DFT results

compound  space group  theory  result
Mg2CaBa2  P2_1/m  r2SCAN  Ba 5p orbital occupancy per atom 6.0; occupied Ba 5p band center relative to the Fermi level -14.49 eV
NiPtHfO6  P42nm  r²SCAN+U  O 2p orbital occupancy per atom 4.9; mean energy of the filled oxygen 2p states measured from the valence band edge -3.09 eV
LiBiMgF6  P-31c  r2SCAN  Bi 6s orbital occupancy per atom 1.9; mean energy of the filled bismuth 6s states measured from the valence band edge -7.01 eV; Bi 6p orbital occupancy per atom 0.9; mean energy of the filled bismuth 6p states measured from the valence band edge -4.04 eV; F 2p orbital occupancy per atom 5.7; mean energy of the filled fluorine 2p states measured from the valence band edge -2.69 eV
Al16Si2B6O37  C2/m  r2SCAN  O 2p orbital occupancy per atom 5.1; mean energy of the filled oxygen 2p states measured from the valence band edge -3.65 eV
SnGaPdCa  R3m  r2SCAN  Pd 4d orbital occupancy per atom 9.3; occupied Pd 4d band center relative to the Fermi level -3.43 eV; Ga 4s orbital occupancy per atom 1.3; occupied Ga 4s band center relative to the Fermi level -6.24 eV; Ga 4p orbital occupancy per atom 2.4; occupied Ga 4p band center relative to the Fermi level -2.73 eV
Mn2CdCs3Cl9  P-3m1  r²SCAN+U+rVV10  Cs 5p orbital occupancy per atom 6.0; mean energy of the filled cesium 5p states measured from the valence band edge -6.17 eV; Cd 4d orbital occupancy per atom 10; mean energy of the filled cadmium 4d states measured from the valence band edge -7.11 eV; Mn 3d orbital occupancy per atom 5.2; mean energy of the filled manganese 3d states measured from the valence band edge -2.56 eV
PtAg2  P-3m1  r2SCAN  Pt 5d orbital occupancy per atom 9.1; occupied Pt 5d band center relative to the Fermi level -2.81 eV; Ag 4d orbital occupancy per atom 9.9; occupied Ag 4d band center relative to the Fermi level -4.73 eV
Ag5TeO5  C2/m  r2SCAN  O 2p orbital occupancy per atom 5.0; occupied O 2p band center relative to the Fermi level -4.23 eV
Zn3PCl3  Pm  r²SCAN+rVV10  Zn 3d orbital occupancy per atom 10; mean energy of the filled zinc 3d states measured from the valence band edge -6.81 eV; P 3p orbital occupancy per atom 4.7; mean energy of the filled phosphorus 3p states measured from the valence band edge -2.13 eV; Cl 3p orbital occupancy per atom 5.7; mean energy of the filled chlorine 3p states measured from the valence band edge -4.06 eV
C12H32Er2O22  P-1  r²SCAN+rVV10  O 2p orbital occupancy per atom 4.8; mean energy of the filled oxygen 2p states measured from the valence band edge -2.80 eV
monoclinic barium bismuthate  C2/m  r2SCAN  O 2p orbital occupancy per atom 5.1; mean energy of the filled oxygen 2p states measured from the valence band edge -2.84 eV
C9H17CoN6  P-1  r²SCAN+rVV10  Co 3d orbital occupancy per atom 7.5; mean energy of the filled cobalt 3d states measured from the valence band edge -1.05 eV; C 2p orbital occupancy per atom 2.8; mean energy of the filled carbon 2p states measured from the valence band edge -4.21 eV; N 2p orbital occupancy per atom 3.7; mean energy of the filled nitrogen 2p states measured from the valence band edge -3.55 eV
VCu2Ba2F12  P-1  r²SCAN+U  Ba 5p orbital occupancy per atom 6.0; mean energy of the filled barium 5p states measured from the valence band edge -10.17 eV; Cu 3d orbital occupancy per atom 9.1; mean energy of the filled copper 3d states measured from the valence band edge -3.06 eV; V 3d orbital occupancy per atom 2.7; mean energy of the filled vanadium 3d states measured from the valence band edge -4.08 eV
V3Mg2Cu2KO12  C2/c  r²SCAN+U  K 3p orbital occupancy per atom 5.9; mean energy of the filled potassium 3p states measured from the valence band edge -11.32 eV; Cu 3d orbital occupancy per atom 9.2; mean energy of the filled copper 3d states measured from the valence band edge -3.29 eV; V 3d orbital occupancy per atom 2.9; mean energy of the filled vanadium 3d states measured from the valence band edge -3.36 eV
BaAu2Sb2  P4/nmm  r²SCAN+rVV10  Ba 5p orbital occupancy per atom 6.0; occupied Ba 5p band center relative to the Fermi level -13.90 eV; Au 5d orbital occupancy per atom 9.7; occupied Au 5d band center relative to the Fermi level -4.92 eV; Sb 5s orbital occupancy per atom 1.8; occupied Sb 5s band center relative to the Fermi level -9.55 eV
SnPbTlBr6  P-31c  r²SCAN+rVV10  Sn 5s orbital occupancy per atom 1.6; mean energy of the filled tin 5s states measured from the valence band edge -6.33 eV; Sn 5p orbital occupancy per atom 1.7; Br 4p orbital occupancy per atom 5.3; mean energy of the filled bromine 4p states measured from the valence band edge -2.77 eV
Rh5Mg2GeB2  P4/mbm  r2SCAN  Rh 4d orbital occupancy per atom 8.4; occupied Rh 4d band center relative to the Fermi level -3.20 eV; Ge 4s orbital occupancy per atom 1.3; occupied Ge 4s band center relative to the Fermi level -10.07 eV; Ge 4p orbital occupancy per atom 2.8; occupied Ge 4p band center relative to the Fermi level -4.57 eV
Tl5OCl2F  Cmc21  r²SCAN+rVV10  Tl 6s orbital occupancy per atom 1.7; mean energy of the filled thallium 6s states measured from the valence band edge -3.95 eV; Tl 6p orbital occupancy per atom 0.8; mean energy of the filled thallium 6p states measured from the valence band edge -3.21 eV; O 2p orbital occupancy per atom 4.9; mean energy of the filled oxygen 2p states measured from the valence band edge -1.61 eV
V4TiS8  P6_3/mmc  r2SCAN  Ti 3d orbital occupancy per atom 2.7; occupied Ti 3d band center relative to the Fermi level -3.31 eV; V 3d orbital occupancy per atom 3.9; occupied V 3d band center relative to the Fermi level -2.46 eV; S 3p orbital occupancy per atom 4.5; occupied S 3p band center relative to the Fermi level -4.02 eV
BeMgH4  I4_1/amd  r2SCAN  H 1s orbital occupancy per atom 1.3; mean energy of the filled hydrogen 1s states measured from the valence band edge -2.57 eV
ZnNi2Y5  I4/mcm  r2SCAN  Y 4d orbital occupancy per atom 2.2; occupied Y 4d band center relative to the Fermi level -1.55 eV; Ni 3d orbital occupancy per atom 8.9; occupied Ni 3d band center relative to the Fermi level -1.98 eV; Zn 3d orbital occupancy per atom 9.9; occupied Zn 3d band center relative to the Fermi level -7.05 eV
Zr7N8  P-1  r2SCAN  Zr 4d orbital occupancy per atom 2.3; occupied Zr 4d band center relative to the Fermi level -4.27 eV; N 2p orbital occupancy per atom 4.1; occupied N 2p band center relative to the Fermi level -4.53 eV
Au2Ag2Pd  P-1  r2SCAN  Pd 4d orbital occupancy per atom 9.5; occupied Pd 4d band center relative to the Fermi level -2.15 eV; Ag 4d orbital occupancy per atom 9.9; occupied Ag 4d band center relative to the Fermi level -4.51 eV; Au 5d orbital occupancy per atom 9.8; occupied Au 5d band center relative to the Fermi level -4.21 eV
NiFeP2O8  P2_1/m  r²SCAN+U  Ni 3d orbital occupancy per atom 8.0; mean energy of the filled nickel 3d states measured from the valence band edge -3.24 eV; Fe 3d orbital occupancy per atom 5.6; mean energy of the filled iron 3d states measured from the valence band edge -5.79 eV; P 3p orbital occupancy per atom 1.0; mean energy of the filled phosphorus 3p states measured from the valence band edge -5.19 eV
Ag2PdSr3  Pnma  r2SCAN  Pd 4d orbital occupancy per atom 9.7; occupied Pd 4d band center relative to the Fermi level -2.63 eV; Ag 4d orbital occupancy per atom 9.9; occupied Ag 4d band center relative to the Fermi level -4.93 eV
C19H14F3N3  P-1  r²SCAN+rVV10  C 2p orbital occupancy per atom 2.7; mean energy of the filled carbon 2p states measured from the valence band edge -5.33 eV; H 1s orbital occupancy per atom 0.7; mean energy of the filled hydrogen 1s states measured from the valence band edge -5.87 eV; N 2p orbital occupancy per atom 3.3; mean energy of the filled nitrogen 2p states measured from the valence band edge -4.55 eV
Sn4Pd3Sr2  Fmmm  r2SCAN  Pd 4d orbital occupancy per atom 9.4; occupied Pd 4d band center relative to the Fermi level -3.14 eV; Sn 5s orbital occupancy per atom 1.6; occupied Sn 5s band center relative to the Fermi level -7.17 eV; Sn 5p orbital occupancy per atom 2.8; occupied Sn 5p band center relative to the Fermi level -2.65 eV
Sn4InBa  Immm  r2SCAN  Ba 5p orbital occupancy per atom 6.0; occupied Ba 5p band center relative to the Fermi level -13.88 eV; In 5s orbital occupancy per atom 1.5; occupied In 5s band center relative to the Fermi level -4.56 eV; In 5p orbital occupancy per atom 1.7; occupied In 5p band center relative to the Fermi level -3.72 eV
ZnPt6Fe5  C2/m  r2SCAN  Fe 3d orbital occupancy per atom 6.5; occupied Fe 3d band center relative to the Fermi level -3.43 eV; Pt 5d orbital occupancy per atom 9.1; occupied Pt 5d band center relative to the Fermi level -3.78 eV; Zn 3d orbital occupancy per atom 10; occupied Zn 3d band center relative to the Fermi level -7.45 eV
NiBe2Yb2Si2O10  P2_1/c  r²SCAN+U  Yb 5d orbital occupancy per atom 1.1; mean energy of the filled ytterbium 5d states measured from the valence band edge -3.62 eV; Yb 4f orbital occupancy per atom 13; mean energy of the filled ytterbium 4f states measured from the valence band edge -1.79 eV; Ni 3d orbital occupancy per atom 8.2; mean energy of the filled nickel 3d states measured from the valence band edge -2.69 eV
SrK6Br8  Fm-3m  r²SCAN+rVV10  K 3p orbital occupancy per atom 6.0; mean energy of the filled potassium 3p states measured from the valence band edge -11.40 eV; Br 4p orbital occupancy per atom 5.8; mean energy of the filled bromine 4p states measured from the valence band edge -0.53 eV
EuLi2SiO4  P3_121  r2SCAN  Eu 5d orbital occupancy per atom 0.9; mean energy of the filled europium 5d states measured from the valence band edge -6.72 eV; Eu 4f orbital occupancy per atom 7.0; mean energy of the filled europium 4f states measured from the valence band edge -0.10 eV; Si 3p orbital occupancy per atom 0.9; mean energy of the filled silicon 3p states measured from the valence band edge -8.02 eV